Calculated properties

When ZnBe2N2 (space group Imm2) is calculated with DFT-r2SCAN, the mean atomic volume is 12 Å³/atom.

When Cs2Se2 (space group Pbam) (gap: HSE06, wavelength: 480, thickness: 500) is calculated with r2SCAN+rVV10 with independent particles and HSE06's gap, where absorption reaches 1 per μm (remark: by direct transitions alone, 0.40 eV above the indirect gap), the photon energy at α = 1 × 10⁴ cm⁻¹ is 2.66 eV.

When Sr2NiH5 (space group Pmn2_1) is calculated with DFT-r2SCAN, the E(lowest non-FM order) − E(FM) is -25 meV per magnetic atom.

When CsFeGeO4 (space group P6_3) is calculated with DFT-r2SCAN, the total magnetic moment per atom is 0.0 μB/atom.

When Cs2YAlF6 (space group Fm-3m) is calculated with DFT-r2SCAN, the mean atomic volume is 21 Å³/atom.

When La3HfAs5 (space group P63/mcm) is calculated with DFT-r2SCAN, the total magnetic moment per atom is 0.0 μB/atom.

When Co5Al3O12 (space group Pc) is calculated with r2SCAN+U, the shear elastic modulus is 169 GPa and the Young modulus is 418 GPa.

When ordered SnSe0.5S0.5 (space group P2_1/m) is calculated with vdW-DF-cx, the ΔEf is -0.5 eV/atom.

We ran r2SCAN+D4 on C2NS5Cl (space group P1) and found that its theoretical density is 2.20 g/cm³ and its ΔE vs. competing phases is 260 meV/atom.

When ordered Ba0.5Ca0.5Be2N2 (space group P4/mcc) is calculated with r2SCAN+rVV10, the theoretical density is 3.72 g/cm³, the ΔE vs. competing phases is 50 meV/atom and the cohesive energy is 5.12 eV/atom.

We ran DFT-HSE06 on calcium sulfate (CaSO4) (space group P-43m) and found that its calculated band-gap energy is 7.3 eV.

When LuHf4O3 (space group R-3m) is calculated with DFT-HSE06, the mean atomic volume is 15 Å³/atom.

When MnFeS2 (space group P-4m2) is calculated with DFT-r2SCAN, the theoretical density is 3.61 g/cm³, the ΔE vs. competing phases is 32 meV/atom and the cohesive energy is 4.25 eV/atom.

When DyRhBe (space group P6_3/mmc) is calculated with DFT-PBE, the ΔEf is -0.6 eV/atom.

When Cs2AlH3 (space group P63mc) is calculated with DFT-r2SCAN, the total magnetic moment per atom is 0.0 μB/atom.

We ran r2SCAN+rVV10 on ordered WTe1.5S0.5 (space group P1) (without spin polarization) and found that its ΔEf is -0.3 eV/atom.